{"formula": "reaction Ir(EtCp)(chd)* → Ir(cyclo[CH2CHCHCHCHCH])(EtCp)* + H* on Ir(211) precovered with 7.7 O per nm²", "case": "1.82 nm² cell, chd: 1,3-cyclohexadiene", "xc": "optB88-vdW//rev-vdW-DF2", "remark": "the same calculation in rev-vdW-DF2 missed its lab check on clean surfaces' barriers; a lower path may have been missed", "transition-state energy relative to the gas-phase reactant [eV]": -1.78}
{"formula": "bare Ru(0001)", "case": "band of the symmetric Si-C stretch of CH3 bonded to Ru and Si (one mode per cell) at the reacting site after the step SiHMe3 → SiMe3* + H*, 1.0 nm² cell", "xc": "rev-vdW-DF2", "remark": "the product may have lower forms", "average length of the stretching bonds [angstrom]": 1.934}
{"formula": "amorphous Ga-Zn mixed oxide with a molar Ga-to-Zn ratio of 1:2", "case": "O atom (bonded to 1 Ga and 3 Zn; 3.09 Å from the defect) at an O vacancy holding two H (charge +2; as one H on metal and a hydroxyl; the missing O was bonded to 4 Zn; nearest metals Zn at 1.8 Å, Zn at 1.9 Å, Zn at 2.1 Å, Zn at 2.4 Å and Zn at 3.4 Å)", "xc": "DFT (r2SCAN)", "remark": "such values missed their lab check; a learned potential made the glass", "nuclear quadrupole coupling constant C_Q of ¹⁷O [MHz]": 2.11, "electric field gradient asymmetry parameter": 0.41}
{"formula": "low-cristobalite SiO2(101) (single-silanol coverage: 4.9 nm⁻²)", "case": "band of the Si-O stretch of OH bonded to Hf and Si (one mode per cell) at the reacting site before the step O-HfI3* + H2O → O-HfI2(OH)* + HI (earlier: HfI4 binds at O-H and loses I as HI), slab model with a cell area of 1.6 nm²", "xc": "r2SCAN+rVV10", "remark": "such values missed their lab check in r2SCAN+rVV10; less sure, as it couples to atoms that were held", "harm. freq. [cm^-1]": 817, "harmonic wavenumber with deuterium substituted for hydrogen [cm^-1]": 803}
{"formula": "an N vacancy near the interface of amorphous Al2O3 on amorphous Si3N4", "case": "5.2 Å into the amorphous Si3N4 from interface 2, at a site bonded to 3 Si", "xc": "HISS", "remark": "one site in one model; not converged with the cell's size; the same calculation in HSE06 missed its lab check", "(-1/-3) charge transition level above the a-Si3N4 VBM [eV]": 3.27}
{"formula": "reactant complex of the gas-phase silylation Hf(N(CH3)2)4 + SiH2Cl2 → Hf(N(CH3)2)3(SiHCl2) + HN(CH3)2", "case": "singlet state", "xc": "ωB97X-D3(BJ)", "H–N distance (bond formed in the reaction) [angstrom]": 2.43, "Mayer bond index of the H-N bond that the reaction creates": 0.00}
{"formula": "Co substituting for Ru at the coincidence interface of RuAl(110) with Si-terminated 3C-SiC(111)", "case": "substituting on the most compressed Ru site, one solute atom per 1.64 nm², matched at 13:20 surface cells, rotated by 16.1°, SiC strained by 0.8% and -1.3%", "xc": "DFT (r2SCAN)", "remark": "not checked against measurements; an idealized interface, with no sites tried inside the SiC", "segregation energy E_seg (zero: solute substituting in bulk RuAl, negative: bound) [eV]": -0.07}
{"formula": "GaN (gallium nitride)", "case": "complex of an Al dopant on a Ga site and a N vacancy (Al_Ga–V_N), net spin moment: 0 μB for charge +3, 1 μB for charge +2", "xc": "r2SCAN + one-dimensional multiphonon theory with HSE06 coupling", "remark": "one charge is never the lowest (negative U); the pair isn't bound at some charges; from an extrapolated curve; other routes probably dominate; such values missed their lab check badly, and real capture can be far faster", "direct non-radiative multiphonon capture cross-section for electrons at room temperature, defect initially in charge state +3 [cm²]": 2.2e-18}